{"formula": "Al6NP3As2", "sg": "Pm", "xc": "PET-MAD-S 1.6 (machine-learned potential)", "ΔHf [eV atom⁻¹]": -0.67}